First-principles data

- gaseous AlMeCl2, name: dichloro(methyl)aluminium: ωB97M-V//ωB97X-D3(BJ) (remark: not checked against measurements) adiabatic electron affinity 0.69 eV, anion vertical detachment energy 1.78 eV
- gaseous Mn(CO)2, name: dicarbonylmanganese: r²SCAN-D4//ωB97X-D3(BJ) (remark: not checked against measurements; a ground state's spin is unsure) adiabatic electron affinity 0.68 eV, anion vertical detachment energy 0.72 eV
- gaseous AsMe2(SMe), name: (methanethiolato)dimethylarsine: CCSD(T)//ωB97X-D3(BJ) (remark: not checked against measurements; the ion is at best metastable) adiabatic electron affinity -0.19 eV, anion vertical detachment energy 0.93 eV
- gaseous SnMe2(NH2)2, name: diamidodimethyltin: PBE0-D3(BJ)//ωB97X-D3(BJ) (remark: not checked against measurements; the ion is at best metastable) adiabatic electron affinity -0.31 eV, anion vertical detachment energy 0.84 eV
- gaseous Y(vinyl)Cl, name: chloro(vinyl)yttrium: ωB97M-V//ωB97X-D3(BJ) (remark: not checked against measurements) adiabatic electron affinity (the anion is rearranged) 0.98 eV
- gaseous CH3CHCH: ωB97M-V//ωB97X-D3(BJ) (remark: not checked against measurements) adiabatic electron affinity 0.77 eV
- gaseous Ta(NMe2)3, name: tris(dimethylamido)tantalum: B2GP-PLYP-D3(BJ)//ωB97X-D3(BJ) (remark: not checked against measurements; spin-contaminated; an electronic state is unsure; the ion is at best metastable) adiabatic electron affinity -0.43 eV, anion vertical detachment energy 0.04 eV
- gaseous TiMeF2, name: difluoro(methyl)titanium: r²SCAN-D4//ωB97X-D3(BJ) (remark: not checked against measurements; a ground state's spin is unsure) adiabatic electron affinity 0.73 eV, anion vertical detachment energy 1.10 eV
- gaseous SnF3(PMe3), name: trifluoro(trimethylphosphine)tin: ωB97M-V//ωB97X-D3(BJ) (remark: not checked against measurements) adiabatic electron affinity (the anion is in loosely held pieces) 3.53 eV
- gaseous AlBr2(thf), name: dibromo(tetrahydrofuran)aluminium: ωB97M-V//ωB97X-D3(BJ) (remark: not checked against measurements) adiabatic electron affinity 1.72 eV
- gaseous Ge(dmamp)2, name: bis(1-dimethylamino-2-methyl-2-propoxo)germanium: r²SCAN-D4//ωB97X-D3(BJ) (remark: not checked against measurements; the ion is at best metastable) adiabatic electron affinity (the anion is rearranged) -0.44 eV, anion vertical detachment energy (the anion is rearranged) 0.84 eV
- gaseous CF3SH, name: trifluoromethanethiol: ωB97M-V//ωB97X-D3(BJ) (remark: not checked against measurements) adiabatic electron affinity (the anion is in loosely held pieces) 0.75 eV, anion vertical detachment energy (the anion is in loosely held pieces) 2.64 eV
- gaseous Nb(SH), name: (sulfanyl)niobium: B2GP-PLYP-D3(BJ)//ωB97X-D3(BJ) (remark: not checked against measurements; a ground state's spin is unsure; spin-contaminated) adiabatic electron affinity 0.84 eV, anion vertical detachment energy 0.86 eV
- gaseous SiCl3I, name: trichloroiodosilane: r²SCAN-D4//ωB97X-D3(BJ) (remark: not checked against measurements) adiabatic electron affinity 1.35 eV, anion vertical detachment energy 2.81 eV
- gaseous SiMe2(iBu), name: isobutyldimethylsilicon: r²SCAN-D4//ωB97X-D3(BJ) (remark: this method's mean absolute error is over its lab check's limit) adiabatic electron affinity 0.79 eV
- gaseous Zr(NHMe)4, name: tetrakis(methylamido)zirconium: ωB97M-V//ωB97X-D3(BJ) (remark: not checked against measurements; more diffuse functions might bind the anion more; the ion is at best metastable) adiabatic electron affinity -0.56 eV, anion vertical detachment energy 0.17 eV
- gaseous B(CH2SiMe3)Cl2, name: dichloro(trimethylsilylmethyl)borane: B2GP-PLYP-D3(BJ)//ωB97X-D3(BJ) (remark: not checked against measurements; the ion is at best metastable) adiabatic electron affinity -0.05 eV, anion vertical detachment energy 1.09 eV
- gaseous GeMe(NH2), name: amido(methyl)germanium: CCSD(T)//ωB97X-D3(BJ) (remark: not checked against measurements; more diffuse functions might bind the anion more; the ion is at best metastable) adiabatic electron affinity -0.03 eV, anion vertical detachment energy 0.24 eV
- gaseous Ge(SiCl3)Cl2, name: dichloro(trichlorosilyl)germanium: ωB97M-V//ωB97X-D3(BJ) (remark: not checked against measurements) adiabatic electron affinity 3.73 eV
- gaseous InH3(NHMe2), name: (dimethylamine)trihydridoindium: PBE0-D3(BJ)//ωB97X-D3(BJ) (remark: not checked against measurements; the ion is at best metastable; a dipole-bound anion wouldn't show in this basis) adiabatic electron affinity (the anion is in loosely held pieces) -0.01 eV
- gaseous HfF3(SMe2), name: (dimethyl sulfide)trifluorohafnium: ωB97M-V//ωB97X-D3(BJ) (remark: not checked against measurements) adiabatic electron affinity (the anion is in loosely held pieces) 0.83 eV
- gaseous Sb(SiMe3)3, name: tris(trimethylsilyl)antimony: r²SCAN-D4//ωB97X-D3(BJ) (remark: not checked against measurements; the ion is at best metastable) adiabatic electron affinity -0.26 eV, anion vertical detachment energy 1.04 eV
- gaseous SiH3(NCO), name: (isocyanato)silane: PBE0-D3(BJ)//ωB97X-D3(BJ) (remark: not checked against measurements; the ion is at best metastable) adiabatic electron affinity -0.33 eV, anion vertical detachment energy 1.42 eV
- gaseous GaBr2(NHMe2), name: dibromo(dimethylamine)gallium: ωB97M-V//ωB97X-D3(BJ) (remark: not checked against measurements) adiabatic electron affinity 2.48 eV
- gaseous V(vinyl)Cl2, name: dichloro(vinyl)vanadium: ωB97M-V//ωB97X-D3(BJ) (remark: not checked against measurements) adiabatic electron affinity (the anion is rearranged) 2.29 eV
- gaseous dmamp, name: 1-dimethylamino-2-methyl-2-propoxyl radical: r²SCAN-D4//ωB97X-D3(BJ) (remark: this method's mean absolute error is over its lab check's limit) adiabatic electron affinity 1.68 eV
- gaseous CH3Si(CH)(CH3)2: ωB97M-V//ωB97X-D3(BJ) (remark: not checked against measurements) adiabatic electron affinity 0.88 eV
- gaseous HfF4(NHMe2), name: (dimethylamine)tetrafluorohafnium: r²SCAN-D4//ωB97X-D3(BJ) (remark: not checked against measurements; the ion is at best metastable; a dipole-bound anion wouldn't show in this basis) adiabatic electron affinity -0.24 eV
- gaseous Al(NCO), name: (isocyanato)aluminium: ωB97M-V//ωB97X-D3(BJ) (remark: not checked against measurements; more diffuse functions might bind the anion more) adiabatic electron affinity 0.10 eV, anion vertical detachment energy 0.17 eV
- gaseous SeOF, name: fluorooxoselenium: CCSD(T)//ωB97X-D3(BJ) adiabatic electron affinity 1.78 eV
- gaseous WHF3, name: trifluorohydridotungsten: PBE0-D3(BJ)//ωB97X-D3(BJ) (remark: not checked against measurements; a ground state's spin is unsure) adiabatic electron affinity 1.27 eV, anion vertical detachment energy 2.38 eV
- gaseous SiMe2(acac), name: (acetylacetonato)dimethylsilicon: ωB97M-V//ωB97X-D3(BJ) (remark: not checked against measurements) adiabatic electron affinity (the anion is rearranged) 0.02 eV